Ag5ZnGa2 in Immm by r2SCAN -> ρλ product along the least favorable axis 16.0 ×10⁻¹⁶ Ω m²
Sc5MgAl3 in P63/mcm by r2SCAN -> shear modulus 52.9 GPa, Young's modulus of elasticity 127 GPa, lateral contraction ratio ν 0.20, theoretical density 2.91 g/cm³, bulk modulus (K) 70.8 GPa, universal anisotropy factor A_U 0.10